First-principles data

Within r²SCAN, the 99Ru Mössbauer spectrum of tetragonal Hf5FeRu4 (space group No. 123) is found to have a mean IS (vs. metallic Ru) of -0.08 mm/s.